With PET-MAD-S 1.6 (machine-learned potential), we obtain for ordered Ba0.5Sr1.5Zn4AlSn3 (Fmm2) a heat of formation of -0.4 eV per atom.